DFT results

With PBEsol on HSE06 geometries, we obtain for a Co interstitial defect (Co_i) in Si (charge +1, spin 1, about Td symmetry, nucleus: Si with 4 Si at 2.35 to 2.39 Å and 1 Co at 2.43 Å, 2.43 Å from the atom with the most spin, mean of 4 alike) a Voronoi atomic spin population ρ of 0.051 electrons. Calculations on the complex formed by a Si vacancy defect and a H interstitial defect (Vac_Si–H_i) in 4H-SiC (4H polytype, charge -2, spin 1/2, on the quasi-cubic site of Si, about C1 symmetry, nucleus: Si with 4 C at 1.83 to 1.90 Å, 1.83 Å from the atom with the most spin, the higher in isotropic coupling's size of 2 such) with r²SCAN on HSE06 geometries yield a Voronoi atomic spin population ρ of 0.001 electrons.